DFT results

At the PBE level, Cd2HgTe3 (space group Imm2) shows a bulk modulus of 35 GPa.
At the PBE level, fluorite-type PtSn2 (space group Fm-3m) (-2.4% biaxial strain in the (001) plane) shows a density of states within about 0.2 eV of the Fermi level of 0.354 states/eV per atom, a mean Fermi velocity of 8.726 10⁵ m/s, an energy relative to the unstrained cell of 9.933 meV/atom and a mean in-plane stress, positive in tension of -3.154 GPa.
At the PBEsol level, L12 Ni₃Pt (space group Pm3̄m, #221) shows a volume of 11.7 Å³ per atom.
According to RPBE+D3, ordered In₀.₅Ga₀.₅Se₀.₇₅Te₀.₂₅ (space group P3m1, #156) has a mean electron effective mass of 0.08 electron masses.
At the LDA level, AuCu₂Ag (space group P3m1, #156) shows a density of states within about 0.2 eV of the Fermi level of 0.279 states/eV per atom and a mean Fermi velocity of 11.71 10⁵ m/s.
According to GW (G₀W₀@PBE), ordered Zn₀.₅Hg₀.₅S₀.₅Se₀.₅ (space group Pmm2, #25) (+3% biaxial strain parallel to (001)) has a calculated band gap of 0.66 eV.
At the PBEsol level, NaLa2FeO6 (space group R-3) (+1% biaxial strain in the (11-20) plane) shows a volume of 12.2 Å³ per atom.
At the PET-OMat-S (machine-learned potential) level, Sn₂Ag₃Ni₃ (space group Pmm2, #25) shows a formation energy of 0.04 eV per atom.
According to optB88-vdW, HfSe2 (space group P63/mmc) has a volume of 25.5 Å³ per atom.
According to vdW-DF-cx, MgSnSeTe (space group P4/mmm) has a volume of 27.2 Å³ per atom.
According to PBE, CoTiSi (space group P6̄2m, #189) has a density of states within about 0.2 eV of the Fermi level of 0.759 states/eV per atom.
At the rigid-ion Morse (force field) level, SnTiBa₂O₆ (space group Amm2, #38) (+0.8% axial strain in the [100] direction) (remark: doubtful) shows a volume of 13.5 Å³ per atom.
According to PBEsol, hcp Zn (space group P6₃/mmc, #194) (remark: doubtful) has a density of states within about 0.2 eV of the Fermi level of 0.180 states/eV per atom.
According to r²SCAN, In₅Cu₆Ag (space group P3m1, #156) (4 GPa) has a change in volume of -4.815 %.
At the RPBE level, CrRb₃F₆ (space group I4/mmm, #139) shows a net magnetic moment of 0.30 μB per atom.
According to PBE, CoIr2 (space group P-3m1) (+3% biaxial strain in the (0001) plane) has a density of states within about 0.2 eV of the Fermi level of 1.220 states/eV per atom, a mean Fermi velocity of 4.129 10⁵ m/s, a spin polarisation near the Fermi level of -20.98 %, a largest spin moment on one atom of 1.579 μB, an energy relative to the unstrained cell of 46.30 meV/atom and a mean in-plane stress, positive in tension of 17.22 GPa.